NaY<sub>3</sub>S<sub>3</sub>TeSe [P-6]
functional: GGA-PBEsol
theoretical VBM–CBM gap: 1.34 eV

MnRh<sub>2</sub>Lu [Fm-3m]
functional: GGA-PBEsol
theoretical VBM–CBM gap: 0.00 eV

trigonal Se [P3<sub>2</sub>21], +1% (0001) biaxial strain, out-of-plane dimension fixed
functional: PBE+D3(BJ)
theoretical VBM–CBM gap: 0.50 eV
experiment: unstrained Se (P3121): band gap = 1.8 eV (0 K)

tetragonal PbTiO<sub>3</sub> [P4mm], uniaxial ε_[110] = +1.5%, ε<sub>⊥</sub> = 0
functional: GW (G0W0@PBE)
theoretical VBM–CBM gap: 3.81 eV

cuprite (Cu<sub>2</sub>O)
functional: HSEsol
theoretical VBM–CBM gap: 2.05 eV
experiment: band gap = 2.17 eV (0 K)

In<sub>6</sub>AlN<sub>7</sub> [C2/m]
functional: HSE06+D3(BJ)-ATM
theoretical VBM–CBM gap: 1.04 eV

In<sub>3</sub>GaN<sub>4</sub> [C2/m], (001) in-plane biaxial strain of -1.6%
functional: GGA-PBE
theoretical VBM–CBM gap: 0.41 eV

WReS<sub>4</sub> [Cm], (100) in-plane biaxial strain of +3%
functional: GGA-PBEsol
theoretical VBM–CBM gap: 0.00 eV

Fe2BSb [P21], +2.25% biaxial strain in the (001) plane
functional: r²SCAN
theoretical VBM–CBM gap: 0.00 eV

Ba2NbTiO6 [P4/mmm], -2% biaxial strain in the (110) plane
functional: SCAN
theoretical VBM–CBM gap: 0.00 eV

AlBN<sub>2</sub> [P3m1]
functional: PBE0@PBE
theoretical VBM–CBM gap: 6.17 eV

Ga<sub>3</sub>P<sub>2</sub>As [P3m1], applied [1-100]–[0001] shear of +3.6%
functional: optB88-vdW
theoretical VBM–CBM gap: 1.11 eV

Ta<sub>2</sub>HfC<sub>3</sub> [Immm]
functional: r²SCAN
theoretical VBM–CBM gap: 0.00 eV

Ti<sub>2</sub>TaW<sub>3</sub>Al<sub>10</sub> [P4mm]
functional: LDA
theoretical VBM–CBM gap: 0.00 eV

Nb2RhCoAl4 [R-3m], at 12 GPa
functional: GGA-PBE
theoretical VBM–CBM gap: 0.00 eV

LaLi<sub>2</sub> [P6/mmm]
functional: GGA-PBE
theoretical VBM–CBM gap: 0.00 eV